Computed values

A two-dimensional (2D) nanosheet of monoclinic HfTaS2Se2 (C2/m) (1 ML) was studied in HSE06+D3(BJ), where its average DOS within approximately ±0.2 eV of the Fermi level equals 0.331 states/eV per atom.
A Si dopant on a Ga site (SiGa) (site 6 of 6) in monoclinic Ga3PAsSb (Pm) (1 out of 12) was studied in r2SCAN, where its cell parameter a equals 5.653 Å, its b-axis lattice constant equals 4.130 Å, its lattice parameter c equals 12.19 Å, its mean dopant–neighbour distance over the 4 closest atoms equals 2.412 Å and its relative change in volume per atom equals -0.040 %.
Within LDA, CsRbTc2F12 (R-3m) (remark: doubtful: it includes the strain energy of another functional's geometry) is found to have a formation energy per atom of -2.52 eV/atom.
A neutral In vacancy defect (VIn) (site 2 of 2) in trigonal In2GaAl3P6 (P3m1) (simulation box of 36 atoms) was studied in r2SCAN, where its largest local spin magnetic moment μ_spin equals 0.354 μB.
Within HSE12s, the (110) monoclinic Sr2P2O7 surface (C2/m) (11.4-Å-thick slab) is found to have a computed direct band gap of 5.929 eV.
A P dopant on a S site (PS) in triclinic HfSSe (P-1) (1 out of 12) was studied in rev-vdW-DF2, where its substitution energy equals 2.48 eV.
Within HSE06, an Al dopant on a Hg site (AlHg) in tetragonal Cd2HgZnTe4 (P-42m) (1 out of 4) is found to have a computed largest gap near EF of 1.139 eV and a computed energy of the lowest unoccupied state relative to the highest occupied state of 0.000 eV.
Within PBEsol, the (10-10) hexagonal Sc3MnAl3Si2 surface (P-62m) (11.4-Å-thick slab) (remark: not the ground state) is found to have a surface energy σ of 1.71 J m-2.
A (100) film of Li5CuO4 (about 10 Å thick (on the ordered crystal's own axes), with K for the outermost Li) was studied in HSE06, where its electron affinity χ equals 0.63 eV.
Within BEEF-vdW, a Sb dopant on a Sn site (SbSn) in hexagonal Zr5Sn3P (P63/mcm) (1 out of 12) (remark: doubtful: it includes the strain energy of another functional's geometry) is found to have a substitution energy of -0.43 eV.
Within HSE06, the (10-10) surface of Sc3RuGa2Al3 (P-62m) (22.9 Å film) is found to have a computed bandgap of 0.00 eV.
Within r2SCAN+SOC, trigonal In5AlN4As2 (P3m1) is found to have an average DOS within approximately ±0.4 eV of the Fermi level of 0.136 states/eV per atom.
A neutral Ta vacancy defect (VTa) in cubic TaNbW2 (Fm-3m) (simulation box of 32 atoms) was studied in HSE12s, where its average DOS within approximately ±0.4 eV of the Fermi level equals 0.642 states/eV per atom.
A Ca dopant on a Mo site (CaMo) in monoclinic MoAs2 (C2/m) (1 out of 12) was studied in PBEsol, where its substitution energy equals 0.65 eV.
Within PBEsol, a neutral Rb self-interstitial (Rb_i) in trigonal RbMgIrCl6 (P312) (simulation box of 27 atoms) is found to have a net spin magnetic moment per cell of 1 μB and a largest local spin magnetic moment μ_spin of 0.193 μB.
Within r2SCAN, a Nb dopant on a vanadium site (Nb_V) (8-fold site) in rhombohedral V3Mn4Si (R-3m) (1 out of 12) (remark: doubtful) is found to have a substitution energy of 1.02 eV.